First-principles data

Formula  Space group  System  Functional  Remark  Surface energy per unit area [J/m^2]  measured
Nb2CTe  Imm2  (100) surface, 6.4 Å film  DFT (PBE)  -  0.74  -
TiNbRu4Al2  R-3m  (10-10) surface, 6.3 Å film  DFT (PBE)  -  2.69  -
rock-salt MgO  -  (001) surface plane, 8.4 Å slab  DFT (PBE)  doubtful: it includes the strain energy of another functional's geometry  0.81  surface energy 1.2 J/m² ((001) face, extrapolated to 0 K, cleavage or contact angle)
Pb2SSe  R-3m  (11-20) surface, 6.5 Å film  PET-OMat-S (machine-learned potential)  -  0.52  -
zinc-blende ZnS  -  (110) surface plane, 17.0 Å slab  PBEsol+D3(BJ)  doubtful: it includes the strain energy of another functional's geometry  0.81  -
KLaC2O6  Pmn21  (100) surface plane, 10.2 Å slab  SevenNet-0 (machine-learned potential)  -  0.62  -
stishovite (SiO2)  -  (001) surface plane, 5.4 Å slab  rigid-ion Morse (force field)  -  0.93  SiO2 (amorphous): mean surface energy 0.259 J/m² (296 K, surface in air, HF solution calorimetry)
ordered Zr0.5Ti0.5Si  Pmn21  (100) surface plane, 7.4 Å slab  PET-OMAD-S (machine-learned potential)  -  2.04  -
Be2GaTi3  P-3m1  (10-10) surface plane, 11.0 Å slab  PET-MAD-S 1.6 (machine-learned potential)  -  2.15  -
sinoite (Si2N2O)  -  (010) surface plane, 5.5 Å slab  DFT (PBEsol)  doubtful: it includes the strain energy of another functional's geometry  2.14  -
ScInAl2N4  P3m1  (11-20) surface, 5.0 Å film  DFT (PBEsol)  -  1.71  -
CoNiGe2  Pmn21  (010) surface plane, 21.3 Å slab  PET-OMat-S (machine-learned potential)  -  1.89  -
Pd3Fe  Pmmn  (100) surface plane, 8.9 Å slab  MEAM (force field)  -  1.70  -
InGa2N3  Cmc21  (100) surface plane, 10.0 Å slab  PW91  doubtful: it includes the strain energy of another functional's geometry  1.59  -
CoTe2  Pnnm  (010) surface plane, 15.5 Å slab  DFT (r2SCAN)  doubtful: it includes the strain energy of another functional's geometry  0.22  -
Ta3Ti  Cmmm  (010) surface plane, 7.0 Å slab  DFT-LDA  doubtful: it includes the strain energy of another functional's geometry  2.70  -
In2AlPAs2  Cm  (010) surface plane, 6.3 Å slab  DFT (PBE)  -  0.61  -
CsCl-type YCu  -  (110) surface plane, 14.5 Å slab  DFT (PBE)  -  1.08  -
Zr2GaBi  Amm2  (010) surface plane, 5.9 Å slab  PET-OMat-S (machine-learned potential)  -  1.28  -
TaNbCN  P3m1  (11-20) surface, 4.5 Å film  DFT-LDA  doubtful: it includes the strain energy of another functional's geometry  3.52  -
PtNiGe  Pmmn  (100) surface plane, 7.0 Å slab  DFT (PBEsol)  -  1.44  -
HfZr2N3  P-3m1  (10-10) surface plane, 5.5 Å slab  WC  doubtful: it includes the strain energy of another functional's geometry  2.95  -
CuPt-ordered GaP0.5As0.5  R3m  (11-20) surface plane, 3.9 Å slab  PW91  doubtful: it includes the strain energy of another functional's geometry  0.54  -
BaHfS3  P3m1  (11-20) surface, 6.7 Å film  DFT (PBE)  doubtful: it includes the strain energy of another functional's geometry  -0.05  -
delafossite CuInO2  R-3m  (10-10) surface, 5.8 Å film  revPBE+D3(BJ)  doubtful: it includes the strain energy of another functional's geometry  1.53  -
AlB2P2Sb  P3m1  (11-20) surface, 7.2 Å film  rSCAN  doubtful: it includes the strain energy of another functional's geometry  0.88  -
NiAl3  C2/m  (010) surface plane, 5.6 Å slab  DFT (PBE)  doubtful: it includes the strain energy of another functional's geometry  1.18  -
PdNiAlBi  Pmn21  (100) surface, 12.5 Å film  MACE-MPA-0 (machine-learned potential)  -  0.94  -
Li4CaMgSi2  R3m  (11-20) surface plane, 9.0 Å slab  DFT (PBEsol)  -  0.76  -
Ti3MoCN  Imm2  (010) surface plane, 8.4 Å slab  DFT (PBEsol)  -  2.19  -
ordered In0.8Ga0.2Te  C2/m  (100) surface plane, 12.4 Å slab  MACE-MPA-0 (machine-learned potential)  -  0.23  -
Ta2AsP  Imm2  (010) surface, 5.1 Å film  DFT (PBEsol)  doubtful: it includes the strain energy of another functional's geometry  2.85  -